Computed values

amorphous InGaZnO4 (cooled at 3 K/ps), In atom (bonded to 4 O; to 5 O without the defect; 3.79 Å from the defect) at an O vacancy (charge 0; the missing O was bonded to 1 In, 1 Ga and 2 Zn; nearest metals Ga at 1.6 Å, Zn at 1.9 Å, Zn at 2.5 Å, In at 2.5 Å and Ga at 3.5 Å)
functional: r²SCAN
remark: not checked against measurements; a learned potential made the glass; with the core hole its sign may differ
In 1s binding energy shift in the initial-state approximation, relative to the In mean in the pristine film: -0.05 eV
In 1s binding energy shift without final-state effects, relative to the same atom in the absence of the defect: 0.09 eV